Calculated properties

We ran ωB97M-V//r²SCAN+rVV10 with a CCSD(T) cluster correction on the etch step (*Si)2(*SiH)SiF + HF(g) + HF(g) → (*Si)2SiF2 + *SiH2 + HF(g) (HF breaking the Si-Si dimer bond, with a second HF as the proton's relay) on Si(100)-(2×1):H with one H on each dimer atom (1.18 nm² cell) (remark: r2SCAN+rVV10 missed its lab check on barriers; other bonds change too) and found that its E_TS − E_products(ads) is 0.92 eV. We ran HSE06-D3(BJ)//r²SCAN+rVV10 with a CCSD(T) cluster correction on the etch step (*O)SiF3 + ClF3(g) → *OClF2 + SiF4(g) (ClF3 breaking the last Si-O back bond; once the site has reacted with 1 HF) on a-SiO2 with 4.1 F atoms/nm² (at the Si that starts bonded to F at 1.56, F at 1.57, F at 1.57 and O at 1.61 Å, whose 1.61 Å bond breaks, 1.45 nm² cell) (remark: r2SCAN+rVV10 missed its lab check on barriers; a lower path may exist; one patch of a glass that a learned potential made; one site of one small amorphous model; other bonds change too; the surface is metastable, as it has a lower form) and found that its transition-state energy relative to the adsorbed products is 0.80 eV. When O vacancy near the amorphous Al2O3/amorphous In3GaZn2O8 interface (1.4 Å into the amorphous Al2O3 from interface 2, total charge 0, reaction: the O vacancy + H2 → 2 H on its cations) is calculated with HSE06 (remark: one path at one site in one model; not checked against measurements), the activation energy for the reverse reaction, E_a,r is 2.26 eV. We ran r²SCAN on the •Ge≡Ge3 defect near the Al2O3/Ge(001) interface (0.7 Å into the Ge from interface 1, the upper (001) face of Ge against Al2O3, total charge +1, reaction: Ge-H + H on an anion → bare Ge + H2) (remark: one path at one site in one model; an end point may not be fully relaxed; not checked against measurements) and found that its activation energy for the reverse reaction, E_a,r is 1.38 eV. We ran HISS on an O vacancy near the interface of monoclinic HfO2(001) on amorphous SiO2 (1.5 Å into the monoclinic HfO2 from interface 1, total charge 0, reaction: the O vacancy + H2 → 2 H on its cations) (remark: one path at one site in one model; the H2 is bound to the site; not checked against measurements) and found that its activation energy for the reverse reaction, E_a,r is 1.51 eV. We ran RPBE on a regular Zn-O bond near the interface of amorphous Al2O3 on amorphous InGa3Zn2O8 (0.5 Å into the amorphous InGa3Zn2O8 from interface 2, total charge 0, reaction: Zn-O + H2 → Zn-H + H-O) (remark: one path at one site in one model; the H2 is bound to the site; not checked against measurements) and found that its activation energy for the reverse reaction, E_a,r is 0.08 eV. We ran HSE06-D3(BJ)//r²SCAN+rVV10 on the reaction In(CH3)3(g) + H* → In(CH3)2* + CH4(g) (exchange with a surface group; the molecule's C atom bonds to the surface group's H atom, and the rest of the molecule stays on the surface) at a surface Ga atom on H-passivated GaN(0001) (H on three top atoms in four, 1.05 nm² cell) (remark: not checked against measurements; other bonds change too; the product isn't quite the equation's) and found that its barrier for the back reaction of the adsorbed products is 1.00 eV. When V_O near the interface of SiO2 on Si0.5Ge0.5(001), Si0.5Ge0.5 lattice-matched in plane to Si (0.9 Å into the Si0.5Ge0.5 from interface 1, total charge 0, reaction: Si-Si + H2 → Si-H + H-Si) is calculated with HISS (remark: one path at one site in one model; not checked against measurements), the activation energy for the reverse reaction, E_a,r is 2.34 eV. We ran HISS on an O vacancy near the amorphous Al2O3/β-Ga2O3(-201) interface (1.4 Å into the amorphous Al2O3 from interface 1, total charge +1, reaction: H in the O vacancy → the vacancy + H on a nearby anion) (remark: one path at one site in one model; the products have a lower arrangement; not checked against measurements) and found that its activation energy for the reverse reaction, E_a,r is 1.05 eV and its ΔE_rxn is 2.00 eV. When a near-interface Ga dangling bond with three As back-bonds at HfO2/GaAs(110) (1.0 Å into the GaAs from interface 1, the upper (110) face of GaAs against HfO2, total charge 0, reaction: Ga• + H2 → Ga-H + H) is calculated with HISS (remark: one path at one site in one model; the H2 is bound to the site; the released atom ends up bonded, not free; an end point may not be fully relaxed; the products have a lower arrangement; not checked against measurements), the activation energy for the reverse reaction, E_a,r is 0.48 eV and the ΔE_rxn is 0.30 eV. When the etch step *AlF2 + *O + HF(g) + H2O(g) → *AlF2-F + *O-H + H2O(g) (HF splitting its H-F bond over AlF2 and O, with H2O as the proton's relay) on a-Al2O3 with 7.2 F atoms/nm² (at a site with one Al that starts bonded to F at 1.65, F at 1.72, O at 1.79 and O at 1.82 Å, 1.11 nm² cell) is calculated with HSE06-D3(BJ)//r²SCAN+rVV10 (remark: not checked against measurements; a higher saddle may lie on the way; one patch of a glass that a learned potential made; one site of one small amorphous model; other bonds change too; the barrier may be largely the molecule's release from another site; the saddle covers only a later part of the step; the saddle covers only part of the step; the surface is metastable, as it has a lower form), the ΔE‡_rev (from an intermediate) is 0.49 eV. We ran HISS on oxygen vacancy near the interface of silicon (001) with Si4O5N2 (0.3 Å into the amorphous Si4O5N2 from interface 1, total charge +1, reaction: Si-H-Si → Si-Si + H on a nearby anion) (remark: one path at one site in one model; an end point may not be fully relaxed; more than one step, with one saddle converged; the products have a lower arrangement; not checked against measurements) and found that its activation energy for the reverse reaction, E_a,r is 0.63 eV. We ran LC-ωPBE on an N dangling bond (backed by three Ga) near the interface of SiO2 on the polar faces of GaN (0.8 Å into the GaN from interface 2, the N face, (000-1), of GaN against SiO2, total charge 0, reaction: N• + H2 → N-H + H) (remark: one path at one site in one model; not checked against measurements) and found that its activation energy for the reverse reaction, E_a,r is 0.95 eV. We ran rev-vdW-DF2//r²SCAN+rVV10 on the etch step *ZrBr + HBr(g) → *ZrBr-Br + H (on 1 O) (HBr splitting its H-Br bond; once the site has reacted with 1 HBr) on m-ZrO2(-111), clean surface (1.33 nm² cell) (remark: not checked against measurements; a barrierless path may exist; a higher saddle may lie on the way; other bonds change too; the product isn't quite the equation's; the saddle covers only a later part of the step; the saddle covers only part of the step) and found that its backward reaction barrier is 0.54 eV. When the reaction H* + H* → H2(g) (recombinative desorption) at neighbouring atoms of two dimers in one row (Ge-H and Ge-H) on otherwise clean Ge(001)-2×1, with one C atom as the first atom's partner in its dimer (2.56 nm² cell) is calculated with RPBE//r²SCAN+rVV10 (remark: r2SCAN+rVV10 missed its lab check on barriers; a spin crossing wasn't calculated; a structure isn't fully relaxed; its electronic state is in doubt), the barrier for the back reaction of the adsorbed products is 0.51 eV. When the etch step (*Ge)Si(OH)3 + H2O(g) → *GeH + Si(OH)4(g) (H2O breaking the last Si-Ge back bond; once the site has reacted with 2 H2O) on hydrogen-passivated Si0.5Ge0.5(100)-2×1 surface with a single H bonded to every dimer atom (at the Si that starts bonded to O at 1.63, O at 1.64, O at 1.64 and Ge at 2.39 Å, whose 2.39 Å bond breaks, 1.22 nm² cell) is calculated with HSE06-D3(BJ)//r²SCAN+rVV10 with a ωB97M-V cluster correction (remark: r2SCAN+rVV10 missed its lab check on barriers; may include the relief of strain in an etched pit; one random arrangement of the alloy), the transition-state energy relative to the adsorbed products is 2.11 eV. We ran LC-ωPBE on an N dangling bond (backed by three Si) near the interface of Si3N4 on Si(111) (5.2 Å into the amorphous Si3N4 from interface 1, total charge 0, reaction: N• + H2 → N-H + H) (remark: one path at one site in one model; not checked against measurements) and found that its activation energy for the reverse reaction, E_a,r is 0.56 eV. We ran r²SCAN on O vacancy near the amorphous HfO2/amorphous InGaZn4O7 interface (1.8 Å into the amorphous InGaZn4O7 from interface 1, total charge +2, reaction: H in the O vacancy + H on a nearby anion → the vacancy + H2) (remark: one path at one site in one model; not checked against measurements) and found that its activation energy for the reverse reaction, E_a,r is 0.13 eV. When O vacancy near the amorphous SiO2/amorphous InGaZnO4 interface (2.2 Å into the amorphous InGaZnO4 from interface 1, total charge +1, reaction: H in the O vacancy → the vacancy + H on a nearby anion) is calculated with HISS (remark: one path at one site in one model; an end point may not be fully relaxed; may include a change elsewhere in the stack; the products have a lower arrangement; not checked against measurements), the activation energy for the reverse reaction, E_a,r is 1.43 eV and the ΔE_rxn is 0.29 eV. We ran HISS on a near-interface N dangling bond back-bonded to three Ga for Si3N4 on polar GaN faces (1.0 Å into the GaN from interface 2, the N face, (000-1), of GaN against Si3N4, total charge +1, reaction: N-H + H on an anion → bare N + H2) (remark: one path at one site in one model; the bonds that change differ from those named; the end was held apart, and is no minimum; the H2 is bound to the site; a doubtful saddle; no saddle lies above both ends; more than one step, with one saddle converged; a lower spin state wasn't relaxed; not checked against measurements) and found that its activation energy for the reverse reaction, E_a,r is 0.00 eV. We ran rev-vdW-DF2//r²SCAN+rVV10 on the reaction O-H* + SiH3(NiPr2) → O-SiH3* + HNiPr2 (first ligand exchange) on mixed OH- and H-terminated Ge(100)-(2×1), one of each on every dimer, OH all on one side of the dimer row (1.28 nm² cell) (remark: r2SCAN+rVV10 missed its lab check on barriers; a higher saddle may lie on the way; the by-product is still bonded) and found that its barrier for the back reaction of the adsorbed products is 0.25 eV. When a Si dangling bond (backed by one Ge, one O and one Si) near the interface of HfO2/SiO2 on Si0.75Ge0.25(001) strained to Si (0.6 Å into the Si0.75Ge0.25 from interface 1, the upper (001) face of Si0.75Ge0.25 against SiO2, total charge 0, reaction: Si• + NH3 → Si-NH2 + H) is calculated with r²SCAN (remark: one path at one site in one model; the bonds that change differ from those named; the released atom ends up bonded, not free; the products have a lower arrangement; not checked against measurements), the activation energy for the reverse reaction, E_a,r is 0.24 eV. When the reaction SiH2Cl* → SiHCl* + H* (decomposition of an adsorbed fragment; the group's H moves to a surface Si atom that is three or more bonds from its site, and its Si atom bonds to a surface Si atom that is two bonds from its site) at the two atoms of one dimer (Si-SiH2Cl and Si-Cl) on otherwise clean silicon (001)-2×1 surface with one carbon atom just beneath the site (2.36 nm² cell) is calculated with HSE06-D3(BJ)//r²SCAN+rVV10 (remark: r2SCAN+rVV10 missed its lab check on barriers; other bonds change too), the backward reaction barrier is 2.19 eV. When Si dangling-bond defect backed by Ge, O and Si, one each, near the interface of HfO2/SiO2 on Si0.5Ge0.5(001) strained to Si (0.7 Å into the Si0.5Ge0.5 from interface 1, the upper (001) face of Si0.5Ge0.5 against SiO2, total charge 0, reaction: Si• + H2O → Si-OH + H) is calculated with HISS (remark: one path at one site in one model; the released atom ends up bonded, not free; the products have a lower arrangement; not checked against measurements), the activation energy for the reverse reaction, E_a,r is 0.83 eV.